## indium nitride (InN)
GGA-PBEsol results
lowest zone-center optical phonon frequency (negative if imaginary): 82.54 1/cm

## CdAu3 [Pm-3m], at a pressure of 12 GPa
PET-OMAD-S (machine-learned potential) results
lowest zone-center optical phonon frequency (negative if imaginary): 93.94 1/cm

## SnSi4Ge5 [I-4]
LDA results
lowest zone-center optical phonon frequency (negative if imaginary): 100.7 1/cm

## GaInCu2O4 [P-3m1], -1.2% isotropic strain within the (0001) plane
GGA-PBE results
lowest zone-center optical phonon frequency (negative if imaginary): 45.49 1/cm

## gallium nitride (GaN), +2% axial strain in the [1-100] direction
LDA results
lowest zone-center optical phonon frequency (negative if imaginary): 135.5 1/cm

## CaH2O2, 2D form, biaxial strain ε∥ = -1.5%
r²SCAN results
lowest zone-center optical phonon frequency (negative if imaginary): 251.1 1/cm

## TiIn2SrO6 [R32]
PET-OMat-S (machine-learned potential) results
lowest zone-center optical phonon frequency (negative if imaginary): -298.4 1/cm

## SnAg2Br6 [Fm-3m]
GGA-PBEsol results
lowest zone-center optical phonon frequency (negative if imaginary): -97.29 1/cm